Computed values

Within sX-LDA, Sr3CaO4 (Pm-3m) is found to have a computed minimum direct band gap of 4.574 eV.
NbCu3 (I4/mmm) was studied in GGA-PBEsol (remark: without LO-TO splitting), where its highest Γ-point phonon frequency equals 241 1/cm.